{"formula": "AsGa₂N", "sg": "P3m1", "xc": "DFT (PBEsol)", "formation energy [eV/atom]": -0.11}
{"formula": "CuSnAs2", "sg": "I-42d", "xc": "DFT (PBE)", "formation energy [eV/atom]": -0.01}
{"formula": "AlIn3P3As", "sg": "Amm2", "xc": "MACE-MPA-0 (machine-learned potential)", "formation energy [eV/atom]": -0.30}
{"formula": "ordered Pt₃Si₀.₅Ge₁.₅", "sg": "C2/m", "xc": "DFT (PBEsol)", "formation energy [eV/atom]": -0.51}
{"formula": "Pt2CoNiCu4Al8", "sg": "Fmm2", "xc": "DFT (PBE)", "formation energy [eV/atom]": -0.50}
{"formula": "Cd3Zn5S8", "sg": "Pm", "xc": "PBE+D3(BJ)", "formation energy [eV/atom]": -0.87}
{"formula": "HfN₃Ti₂", "sg": "P3̄m1", "xc": "DFT (PBE)", "formation energy [eV/atom]": -1.71}
{"formula": "F₅VZn", "sg": "C2/c", "xc": "DFT (PBEsol)", "formation energy [eV/atom]": -2.52}
{"formula": "Al₅CoNiPt₂Ru", "sg": "Amm2", "xc": "PET-OMat-S (machine-learned potential)", "formation energy [eV/atom]": -0.79}
{"formula": "CoFe₂Ni", "sg": "Cm", "xc": "DFT-LDA", "remark": "doubtful: it includes the strain energy of another functional's geometry", "formation energy [eV/atom]": 0.09}
{"formula": "Al5InN6", "sg": "C2/m", "xc": "PET-OMat-S (machine-learned potential)", "formation energy [eV/atom]": -0.91}
{"formula": "Hf4ZrS10", "sg": "C2/m", "case": "sheet, 1 layer", "xc": "DFT-LDA", "remark": "doubtful: it includes the strain energy of another functional's geometry", "formation energy [eV/atom]": -1.74}
{"formula": "Ag₂HgSiTe₄", "sg": "I4̄2m", "xc": "MACE-MPA-0 (machine-learned potential)", "formation energy [eV/atom]": -0.14}
{"formula": "tetragonal scheelite BiVO4", "sg": "I41/a", "xc": "DFT (PBEsol)", "formation energy [eV/atom]": -1.97}
{"formula": "O₉Pb₃Sn₂Zr", "sg": "Amm2", "xc": "DFT (PBE)", "remark": "doubtful: it includes the strain energy of another functional's geometry", "formation energy [eV/atom]": -1.66}
{"formula": "Bi₆SSe₃Te₅", "case": "two-dimensional crystal", "xc": "PBEsol+D3(BJ)", "formation energy [eV/atom]": -0.15}